Mn3Co (P63/mmc), at 2 GPa
functional: HSE
density of states within about 0.2 eV of the Fermi energy: 0.779 states/eV per atom

tetragonal MnFeCo4Ga2 (P4/mmm, tetragonal)
functional: GGA-PBEsol
density of states within about 0.2 eV of the Fermi energy: 0.423 states/eV per atom
spin polarization ratio near the Fermi energy: 64.29 %
largest single-site spin moment (m_max): 2.785 μB
MCA energy (positive for easy-axis anisotropy): -0.002 meV/atom
E_MCA/V (easy axis positive): -0.034 MJ/m³
M_orb for the most magnetic atomic species: 0.014 μB

triclinic CaCdGe2As4 (P1, triclinic)
functional: HSE
calculated smallest direct gap: 0.728 eV
hole effective mass (harmonic mean over directions): 0.229 m₀

Ti2Se (P63/mmc), on the lattice of Hf2Se
functional: PET-MAD-S 1.6 (machine-learned potential)
incompressibility: 62 GPa